First-principles data

DFT-r2SCAN run on Au2Ag3 in C2/m, neutral Ag vacancy (site 2 of 2), 30-atom cell finished: density of states within about 0.4 eV of the Fermi level = 0.241 states/eV per atom
DFT-PBEsol run on VRhAs in Pnma finished: density of states within about 0.4 eV of the Fermi level = 0.752 states/eV per atom, spin polarisation near the Fermi level = 28.01 %, largest spin moment on one atom = 0.897 μB
DFT-HSE06 run on Nb3Se2, two-dimensional structure (remark: doubtful) finished: density of states within about 0.4 eV of the Fermi level = 0.322 states/eV per atom
BEEF-vdW run on Ta2MoVS8 in Pmm2, neutral H interstitial, 24-atom cell finished: density of states within about 0.4 eV of the Fermi level = 0.485 states/eV per atom, spin polarisation near the Fermi level = -1.41 %, net spin moment of the cell = 0.628 μB, largest spin moment on one atom = 0.241 μB
DFT-PBEsol run on Hf4Zr2C3N3 in Pmm2, No. 25, neutral Hf vacancy defect (site 3 of 4), periodic cell with 24 atoms finished: density of states within about 0.4 eV of the Fermi level = 0.199 states/eV per atom
DFT-PBEsol run on Y2Ni4GeAs3 in P-4m2, neutral Ni vacancy (site 1 of 3), 30-atom cell finished: density of states within about 0.4 eV of the Fermi level = 0.481 states/eV per atom
r2SCAN+rVV10 run on Ti2WMoS8 in Imm2 (remark: doubtful: the average over energy may be far from the value at the Fermi level itself, and can even change the other way) finished: density of states within about 0.4 eV of the Fermi level = 0.269 states/eV per atom
DFT-r2SCAN run on Ru5Co3Ge2Si6 in P4mm, No. 99 finished: density of states within about 0.4 eV of the Fermi level = 0.227 states/eV per atom, spin polarisation near the Fermi level = 1.19 %, largest spin moment on one atom = 1.100 μB
DFT-HSE06 run on LaMnIn5 in P4/mmm, No. 123, substitutional Cd on the In site (12-fold site), site fraction 1/20 finished: density of states within about 0.4 eV of the Fermi level = 0.400 states/eV per atom, spin polarisation near the Fermi level = -7.36 %, net spin moment of the cell = 15.14 μB, largest spin moment on one atom = 4.124 μB
TM run on La2RhNiB2N2 in P-4m2, No. 115 finished: density of states within about 0.4 eV of the Fermi level = 0.292 states/eV per atom
DFT (LDA) run on Cu2ZnGeS2Te2 in Fmm2, No. 42, substitutional Ga on the Ge site, site fraction 1/4 finished: density of states within about 0.4 eV of the Fermi level = 0.189 states/eV per atom
DFT-PBEsol run on Ir4Pt4CuNi5 in P-1, No. 2 finished: density of states within about 0.4 eV of the Fermi level = 1.433 states/eV per atom, spin polarisation near the Fermi level = -1.56 %, largest spin moment on one atom = 0.066 μB, energy of mixing from Ir2Pt2Cu3 and Ir2Pt2Ni3 in the C2/m structure = -5.536 meV/atom